First-principles data

- AgInP2O7 [P21/c]: r2SCAN shear modulus 34.0 GPa, Young's modulus 89.2 GPa, Poisson's ratio ν 0.31, volumetric mass density 4.62 g/cm³, B 74.3 GPa, elastic anisotropy index Aᵁ 1.1 [observed: density 4.67 g/cm³ (monoclinic, single crystal, calculated from X-ray cell)]
- FeSi [Pm-3m]: r2SCAN average net Bader charge per Fe atom -0.55 e, average net Bader charge per Si atom 0.55 e
- SrYAuSe3 [C2/m]: r²SCAN+rVV10 density of states at the Fermi energy including spin-orbit interaction 0.002 per eV per atom
- Tb2Mn3Si5 [P4/mnc]: r2SCAN total magnetic moment without the 4f contribution 1.77 μB per formula unit, non-4f contribution to the magnetisation 0.13 T, Fermi-level spin polarization in percent (4f moments excluded) 11
- Zn2(HPO3)2·5H2O [P-1]: r2SCAN oxygen 2p occupation number per atom 5.1, DOS-weighted average of E − E_VBM over occupied O 2p states -3.15 eV
- La4P2SeBr [P2/m]: r²SCAN+rVV10 ε″ (interband, 3 eV) 4.2, ε″ (interband, 5 eV) 7.4
- SrMgIrZn2 [P4/mmm]: r2SCAN unscreened Drude plasma frequency ħω_p 4.72 eV, lowest principal unscreened plasma frequency 4.59 eV, first (lowest) plasmon energy 12.07 eV, solar energy absorption of an opaque layer 56 %, visible light transmittance of a 10 nm film 47 %, spectral width of the hyperbolic regime 0.00 eV
- Ba4LaTiNb3O15 [P3m1]: r2SCAN hole effective mass in the ab plane 3.6 m0, hole eff. mass (c direction) 17 m0